Simulation summary

Formula	Symmetry	Functional	Volume per atom [Å3/atom]
ScInGa₂	#123	r²SCAN	18.9